DFT results

crystal	symmetry	method	Fermi-level density of states [per eV per atom]
Sr2NiCu3Sb4	P-4m2	r2SCAN	0.42
CaSnB	P-6m2	r2SCAN	0.31
NiMn2Te4	Fd-3m	r2SCAN	0.59
Ag4Ga	Fdd2	r2SCAN	0.25
BaAlGe	P2_13	r2SCAN	0.17
Ni9Zn2Ga	P4/mmm	r2SCAN	0.65
SrCa2Zn2	Cmmm	r2SCAN	0.78
CsFeScSe3	Cmcm	r2SCAN+rVV10	0.074